Computed values

crystal; method; remark; result; expt.
Si₃Ge(112) [diamond structure (110)] on a CuGaS₂(110) substrate; r²SCAN+rVV10 with HSE06 band edges; -; "valence band offset E_v(film) − E_v(substrate) 1.20 eV; conduction band offset E_c(film) − E_c(substrate) -0.157 eV"; -
CaAgAs(101̄0) covered by AgCd₂GaS₄(100); r²SCAN+rVV10; -; "work per unit area to separate the interface into two free surfaces 1.10 J/m^2; shortest nearest-neighbour distance across the interface 2.52 Å; interfacial dipole 1.75 eV"; -
Se(101̄0) on a hexagonal CdS(101̄0) substrate; r²SCAN+rVV10 with HSE06 band edges; -; "valence band offset E_v(film) − E_v(substrate) 0.948 eV; conduction band offset E_c(film) − E_c(substrate) 0.331 eV"; -
C49-TiSi₂; DFT (r2SCAN); -; "calculated density 4.07 g cm⁻³; formation energy ΔE_cp relative to the most competing phases -16 meV atom⁻¹; cohesive energy of the solid 5.22 eV atom⁻¹; N(E_F) 0.24 per eV per atom"; density = 3.9 g/cm³ (C49)
BaAu₂O₄(110) covered by Ti₂AlC(0001); r²SCAN+rVV10; -; "shortest nearest-neighbour distance across the interface 1.89 Å; interfacial dipole -0.410 eV"; -
I-42d ZnCN2(110) on P63/mmc WSe2(0001); r²SCAN+rVV10 with HSE06 band edges; -; "valence band offset E_v(film) − E_v(substrate) -2.05 eV; conduction band offset E_c(film) − E_c(substrate) 1.46 eV"; -
Ca₄Bi₂O(001) on a Ca₂Ge(100) substrate; r²SCAN+rVV10 with HSE06 band edges; -; "valence band offset E_v(film) − E_v(substrate) 0.532 eV; conduction band offset E_c(film) − E_c(substrate) 0.760 eV"; -
TaMoN(001) covered by Tb(0001); r²SCAN+rVV10; -; "work per unit area to separate the interface into two free surfaces 2.79 J/m^2; shortest nearest-neighbour distance across the interface 2.35 Å; work function of the film minus that of the substrate 0.613 eV"; -
P4/mmm TiAlN2(001) [rock salt (100)] on Cmce BaSiN2(010); r²SCAN+rVV10; this method failed a lab check: work of separation; work per unit area to separate the interface into two free surfaces 0.621 J/m^2; -
SnO(001) on a LaAsTe(100) substrate; r²SCAN+rVV10 with HSE06 band edges; -; "valence band offset E_v(film) − E_v(substrate) -0.418 eV; conduction band offset E_c(film) − E_c(substrate) -0.631 eV"; -
GaS on In2Se3-tet; r²SCAN+rVV10 with HSE06 band edges; this method failed a lab check: barrier for holes; valence band offset E_v(bottom layer) − E_v(top layer) 1.34 eV; -
GaAs(110) on a Ba₂ZnN₂(001) substrate; r²SCAN+rVV10 with HSE06 band edges; -; "valence band offset E_v(film) − E_v(substrate) -0.758 eV; conduction band offset E_c(film) − E_c(substrate) -0.636 eV"; -
Fd-3m LaMg2(100) on Pm-3m RbHgF3(100), fit 2; r²SCAN+rVV10 with HSE06 band edges; this method failed a lab check: a barrier's change between two metals on one substrate; "Φ_Bn -0.346 eV; Φ_Bp 2.57 eV"; -
Pt(100) contact to PrOBr(001); r²SCAN+rVV10 with HSE06 band edges; "this method failed a lab check: a barrier's change between two metals on one substrate; 4f levels left out"; "Φ_Bn 2.30 eV; Φ_Bp 3.08 eV"; -
Pnma Ni2Si(100) on Fm-3m Cu(100); r²SCAN+rVV10; -; "work per unit area to separate the interface into two free surfaces 3.73 J/m^2; shortest nearest-neighbour distance across the interface 2.35 Å; work function of the film minus that of the substrate -0.0564 eV"; -
Cr(110) on BaF₂(110); r²SCAN+rVV10; -; interface spacing 2.25 Å; -
rhombohedral InSe(0001) covered by KNdTe₂(101̄1), fit 2; r²SCAN+rVV10; -; "work per unit area to separate the interface into two free surfaces 0.200 J/m^2; shortest nearest-neighbour distance across the interface 3.29 Å; interfacial dipole -0.458 eV"; -
Cr₃C₂(001) covered by V(110); r²SCAN+rVV10; -; "work per unit area to separate the interface into two free surfaces 5.86 J/m^2; shortest nearest-neighbour distance across the interface 2.11 Å; work function of the film minus that of the substrate 0.188 eV"; -
I4/mmm Rb2CaH4(001) on P3221 SiO2(01-11); r²SCAN+rVV10; -; shortest nearest-neighbour distance across the interface 1.47 Å; -
ZnO(101̄0) covered by AlF₃(011̄2); r²SCAN+rVV10; -; "work per unit area to separate the interface into two free surfaces 0.961 J/m^2; shortest nearest-neighbour distance across the interface 1.93 Å; interfacial dipole 1.77 eV"; -
hexagonal CdSe(112̄0) covered by Hf₅Si₃(0001); r²SCAN+rVV10; this method failed a lab check: work of separation; work per unit area to separate the interface into two free surfaces 2.17 J/m^2; -
BaSnO₃(110) covered by RbHoO₂(0001); r²SCAN+rVV10; -; "work per unit area to separate the interface into two free surfaces 0.538 J/m^2; shortest nearest-neighbour distance across the interface 2.81 Å; interfacial dipole -3.03 eV"; -
interface of In₀.₈₁₂₅Ga₀.₁₈₇₅As₀.₇₅P₀.₂₅ with InAsP (P content 43.75%) (substrate: InAs₀.₂₅P₀.₇₅(001)); HSE06+SOC; -; "conduction band offset E_c(second layer) − E_c(first layer) 0.0634 eV; valence band offset E_v(first layer) − E_v(second layer) 0.0387 eV; calculated band gap E_g of the first layer 0.653 eV; calculated band gap E_g of the second layer 0.756 eV"; -
Pnma Cr3C(010) on Fm-3m CaF2(111); r²SCAN+rVV10; this method failed a lab check: work of separation; work per unit area to separate the interface into two free surfaces 1.36 J/m^2; -
F-43m GaAs(110) on Pm-3m PbTiO3(110); r²SCAN+rVV10 with HSE06 band edges; -; "valence band offset E_v(film) − E_v(substrate) 2.26 eV; conduction band offset E_c(film) − E_c(substrate) 0.859 eV"; -
2D heterostructure MoSSe/PtSeS; r²SCAN+rVV10 with HSE06 band edges; -; conduction band offset E_c(top layer) − E_c(bottom layer) 0.862 eV; -
body-centered cubic W(110) covered by Ru₂Si(001), fit 2; r²SCAN+rVV10; -; "work per unit area to separate the interface into two free surfaces 5.00 J/m^2; shortest nearest-neighbour distance across the interface 2.35 Å; work function of the film minus that of the substrate -0.341 eV"; -
2D heterostructure HfS₃/SnS; r²SCAN+rVV10 with HSE06 band edges; -; conduction band offset E_c(top layer) − E_c(bottom layer) -1.56 eV; -
WSe₂(0001) covered by MgAl₂Se₄(0001); r²SCAN+rVV10; -; "work per unit area to separate the interface into two free surfaces 0.251 J/m^2; shortest nearest-neighbour distance across the interface 3.67 Å; interfacial dipole -0.0660 eV"; -
BaSiF₆(112̄0) covered by CaO(100); r²SCAN+rVV10; -; "work per unit area to separate the interface into two free surfaces 0.524 J/m^2; shortest nearest-neighbour distance across the interface 2.36 Å; interfacial dipole -0.848 eV"; -
Ba₂ZrO₄(001) on a Te(101̄0) substrate; r²SCAN+rVV10 with HSE06 band edges; -; "valence band offset E_v(film) − E_v(substrate) -1.66 eV; conduction band offset E_c(film) − E_c(substrate) 2.53 eV"; -
P42/mnm SnO2(101) on P63/mmc AgCoO2(0001); r²SCAN+rVV10; -; "work per unit area to separate the interface into two free surfaces 1.90 J/m^2; shortest nearest-neighbour distance across the interface 2.18 Å; interfacial dipole 1.84 eV"; -